DFT results

| Crystal | Symmetry | Theory | Workfunction [eV] |
|---|---|---|---|
| GdFe$_4$B(11$\bar{2}$2) slab | P6/mmm | DFT-r2SCAN | 3.67 |